compound & symmetry & system & theory & remark & result \\
\hline
the reaction Al(C2H5)3* → Al(C2H5)2* + C2H5* on Al-terminated γ-TiAl(110) precovered with 6.6 I per nm² & - & 1.37 nm² cell & r2SCAN+rVV10//rev-vdW-DF2 & the same calculation in rev-vdW-DF2 missed its lab check on clean surfaces' barriers; the surface itself rearranges; may include a further rebuilding of the surface; only an estimate, as no saddle converged; the slab's lower magnetic state isn't used & activation barrier relative to the adsorbed reactant 1.49 eV; ETS relative to the gas-phase reactant 0.72 eV \\
amorphous GaZnO_x (Ga/Zn = 1/1) & - & Zn atom (neighbours O at 1.91, 2.07, 2.21 and 2.24 Å; H at 1.68 Å; nearest metal Zn at 2.64 Å; 1.68 Å from the defect) at interstitial H (charge -1; as H on metal; nearest metals Zn at 1.7 Å, Zn at 1.7 Å, Ga at 2.6 Å, Ga at 3.0 Å and Zn at 3.4 Å) & r2SCAN & not checked against measurements; a learned potential made the glass; the structure isn't a minimum in HSE06; usually not the lowest form at this charge; without the cell's charged background, about 0.2 eV higher per unit of positive charge; with the core hole its sign may differ & initial-state ΔBE(Zn 1s) vs. the Zn mean in the defect-free film 0.44 eV; initial-state Zn 1s core-level binding energy shift relative to the same atom in the defect-free structure 0.12 eV \\
amorphous InZnO_x (In/Zn = 1/2) & - & O atom (bonded to 4 Zn; 3.41 Å from the defect) at interstitial H (charge -1; as H on metal; nearest metals Zn at 1.6 Å, Zn at 1.9 Å, In at 2.2 Å, Zn at 3.0 Å and In at 3.4 Å) & LAK on r2SCAN geometries & such values missed their lab check; a learned potential made the glass; usually not the lowest form at this charge & ¹⁷O QCC (C_Q) 3.24 MHz \\
pristine (0001) facet of Ru & - & ordered monolayer of the alcohol C10H5F17O (R-OH → RO* + ½ H2, R = 1H,1H,2H,2H-perfluorodecyl), molecules packed at 2.65 per nm², 1 to a cell & rev-vdW-DF2 & - & number of gauche torsions along the tails, Ng 0 per cell; average number of molecule–surface bonds 3 per molecule; mean bonding distance between oxygen in the molecule and ruthenium in the surface 2.18 Å \\
aqueous species AsO3(C6H5O2)²⁻ & - & tetrahedral, singlet, ligand bound by 1 phenolic O, protonated at phenolic O; ligand, in any protonation state: catecholate & B3LYP-D4/C-PCM with no outer waters & - & harmonic frequency of the highest-energy normal mode 3200 cm-1 \\
ordered Hf0.5Zr0.5O2 & Pc & defect pair of a Mg-on-Hf substitution and a W-on-Hf substitution, polar orthorhombic phase, Hf and Zr in alternate (001) planes, charge -1, spin 1/2, about C1 symmetry, nucleus: Zr with 7 O at 2.02 to 2.26 Å, 3.44 Å from the atom with the most spin & r2SCAN on HSE06 geometries & - & local spin population from Voronoi analysis 0.005 electrons \\
SiO2 on Si0.75Ge0.25(001) strained to Si & - & Ge atom (bonded to 3 Si at 2.42 to 2.58 Å; 2.0 Å from the defect's centre; 6.3 Å into the Si0.75Ge0.25 from the interface) at a Ge vacancy (charge 0; 7.7 Å into the Si0.75Ge0.25 from the interface) in a stack & r2SCAN ΔSCF on HSE06 geometries & atoms' shifts narrowly missed their lab check; one small model of the interface; the alloy is an ordered stand-in & ΔEB(Ge 2p) with respect to the mean EB inside the Si0.75Ge0.25 without the defect -0.03 eV \\
zinc oxide ZnO & - & defect pair of a Cu-on-Zn substitution and a Li-on-Zn substitution, charge -1, spin 1/2, about Cs symmetry, nucleus: Zn with 4 O at 1.94 to 1.99 Å, 3.13 Å from the atom with the most spin, mean of 2 alike & PBEsol on HSE06 geometries & the isotropic part lacks core polarization & isotropic hyperfine coupling constant of ⁶⁷Zn -6.02 MHz; ⁶⁷Zn anisotropic hyperfine constant b (A∥ = a + 2b) -0.81 MHz \\
amorphous In-Ga-Zn oxide (In:Ga:Zn = 1:1:4) & - & In atom (bonded to 6 O; 2.91 Å from the defect) at interstitial H (charge +1; as a hydroxyl; nearest metals Zn at 2.4 Å, Zn at 2.4 Å, Zn at 2.4 Å, Zn at 2.6 Å and In at 2.7 Å) & r2SCAN & such values missed their lab check, which had only other elements; a learned potential made the glass; includes a lasting rearrangement of the glass & ¹¹⁵In NQCC (C_Q) 349 MHz; quadrupolar asymmetry parameter ηQ 0.53 \\
the reaction CH2C(O)CHC(CH2)O* → CH2C(O)CHC(CH)O* + H* on Ir(100) & - & - & rev-vdW-DF2 & not checked against measurements & reaction energy with each species adsorbed separately -0.07 eV \\
MeCpPtMe3/Pd(111), bare surface & - & intact molecule, surface coverage 0.95 nm^-2 & r2SCAN+rVV10 & - & closest bonding distance of adsorbate C to surface Pd 2.23 Å; largest change in Pt–C bond distance upon adsorption 0.134 Å; maximum adsorption-induced C–C bond length change 0.046 Å; largest change in C–H bond distance upon adsorption 0.019 Å \\
hexagonal La2O3 & - & Co-on-La substitution, spin-5/2 center with charge +3, near-Cs symmetry & HSE06 & a lower, rearranged state exists & net spin magnetization summed over all Co sites 3.25 electrons; net spin magnetization summed over all La sites 0.02 electrons; net spin magnetization summed over all O sites 1.73 electrons \\